First-principles data

Q: What does r²SCAN give for amorphous Al$_{2}$O$_{3}$ covered by Zr$_{3}$Ba (remark: a learned potential made the glass)?
A: The work function of the parted electrode is 2.37 eV and the unrelaxed work of separation is 2.34 J/m².

Q: What does r²SCAN+rVV10 with HSE06 band edges give for P63/mmc GaS(0001) on Fd-3m Ge(111)?
A: The valence offset (film less substrate) is -1.35 eV and the conduction offset (film less substrate) is 0.257 eV.

Task: estimate the r²SCAN result for ordered ZnSe$_{0.25}$S$_{0.75}$ in No. 215.
Answer: net moment 0.0 μB/atom

Task: estimate the r²SCAN+rVV10 result for P63/mmc Ru(0001) on Fm-3m Ir(111).
Answer: work of separation 6.31 J/m², shortest distance across 2.66 Å and contact potential -0.512 eV

Q: What does r²SCAN give for amorphous HfSiO$_{4}$ covered by Pd (remark: a learned potential made the glass)?
A: The work function of the parted electrode is 4.91 eV and the unrelaxed work of separation is 0.776 J/m².

Q: What does r²SCAN give for ScTa$_{2}$C$_{3}$ in No. 71?
A: The net moment is 0.0 μB/atom.

Task: estimate the r²SCAN+rVV10 with HSE06 band edges result for In2Se3-tet on HfSe2.
Answer: electron barrier from the lower sheet into the upper 0.751 eV

Q: What does r²SCAN+rVV10 give for Fd-3m ZrMo2(111) on I4/m Ti5Se4(100)?
A: The work of separation is 2.22 J/m², the shortest distance across is 2.50 Å and the contact potential is -0.0123 eV.